{"compound": "Mo₄MnSi₃", "space_group": "I4/mcm", "method": "DFT-r2SCAN", "bulk modulus [GPa]": 229}
{"compound": "InIrSe₃", "space_group": "R3̄", "method": "r²SCAN+rVV10", "bulk modulus [GPa]": 55}
{"compound": "CaPdPt₂Si₂", "space_group": "P3̄m1", "method": "DFT-r2SCAN", "bulk modulus [GPa]": 117}
{"compound": "La₂NiN", "space_group": "Cmcm", "method": "DFT-r2SCAN", "bulk modulus [GPa]": 82}